Formula; Space group; Case; Method; Remark; Result
Li₇O₂I₃; I4/mmm; -; GGA-PBEsol; -; "lowest optical phonon at the zone centre (negative if imaginary) 53.11 cm⁻¹; mean electronic relative permittivity 4.293; long-wavelength refractive index (mean over directions) 2.072"
GaAl₂As₃; I4̄m2; at a pressure of 2 GPa; GW (G0W0@r2SCAN); -; calculated smallest direct gap 2.315 eV
NiAlGe; F4̄3m; -; r2SCAN+SOC; -; volume 14.6 Å³ per atom
ordered Mg₀.₅Cd₀.₅Se; P4̄m2; -; GGA-PBEsol; -; formation energy -0.89 eV per atom
Zr₂MoAu; Fm3̄m; biaxially strained by +3% in the (001) plane; EAM (force field); without LO-TO splitting; highest zone-center phonon 188 cm⁻¹
Cr₂MoRh₉; P3̄m1; -; GGA-PBEsol; -; volume 13.4 Å³ per atom
ZnBiI; Cmcm; uniaxially strained by -1.6% along [001]; PBEsol0; doubtful; calculated smallest direct gap 1.219 eV
ZnVO₃; Cmcm; -; SOGGA; -; magnetic moment 0.20 μB per atom